detailed balance with unit sticking on r2SCAN+rVV10//rev-vdW-DF2 run on NH3 adsorbed on Rh(100) (remark: the same calculation in rev-vdW-DF2 missed its lab check on binding energies) finished: log10 k_des(200 °C) in s⁻¹ = 2.2, log10 k_des(300 °C) in s⁻¹ = 4.3, log10 k_des(400 °C) in s⁻¹ = 5.8
detailed balance with unit sticking on rev-vdW-DF2 run on AlCl2I on Al-terminated NiAl(100) (remark: this method missed its lab check on binding energies; some starts fell apart, so it may be short-lived) finished: log10 k_des(200 °C) in s⁻¹ = -13.1, log10 k_des(300 °C) in s⁻¹ = -7.9, log10 k_des(400 °C) in s⁻¹ = -4.3
detailed balance with unit sticking on rev-vdW-DF2 run on CH3CHO on the (111) surface of platinum (remark: this method missed its lab check on binding energies) finished: log10 k_des(200 °C) in s⁻¹ = 12.4, log10 k_des(300 °C) in s⁻¹ = 13.3, log10 k_des(400 °C) in s⁻¹ = 13.9
detailed balance with unit sticking on RPBE//rev-vdW-DF2 run on O2 on Al-terminated Ni2Al3(10-11) (remark: the same calculation in rev-vdW-DF2 missed its lab check on binding energies; some starts fell apart, so it may be short-lived) finished: log10 k_des(200 °C) in s⁻¹ = -18.1, log10 k_des(300 °C) in s⁻¹ = -12.1, log10 k_des(400 °C) in s⁻¹ = -7.9
detailed balance with unit sticking on rev-vdW-DF2 run on CH3CHO on Al/Cu-terminated η2-CuAl(001) (axis setting b < c < a) (remark: this method missed its lab check on binding energies) finished: log10 k_des(200 °C) in s⁻¹ = -2.4, log10 k_des(300 °C) in s⁻¹ = 1.1, log10 k_des(400 °C) in s⁻¹ = 3.5
detailed balance with unit sticking on r2SCAN+rVV10//rev-vdW-DF2 run on CH3Cl adsorbed on θ-CuAl2(101) (Al/Cu-terminated) (remark: the same calculation in rev-vdW-DF2 missed its lab check on binding energies) finished: log10 k_des(200 °C) in s⁻¹ = 11.7, log10 k_des(300 °C) in s⁻¹ = 12.1, log10 k_des(400 °C) in s⁻¹ = 12.3
detailed balance with unit sticking on optB88-vdW//rev-vdW-DF2 run on SiF3CH3 on Si-terminated Mo5Si3(110) (remark: the same calculation in rev-vdW-DF2 missed its lab check on binding energies) finished: log10 k_des(200 °C) in s⁻¹ = 11.7, log10 k_des(300 °C) in s⁻¹ = 12.3, log10 k_des(400 °C) in s⁻¹ = 12.6
detailed balance with unit sticking on r2SCAN+rVV10//rev-vdW-DF2 run on CH3OH on the (100) surface of iridium (remark: the same calculation in rev-vdW-DF2 missed its lab check on binding energies) finished: log10 k_des(200 °C) in s⁻¹ = 6.9, log10 k_des(300 °C) in s⁻¹ = 8.5, log10 k_des(400 °C) in s⁻¹ = 9.5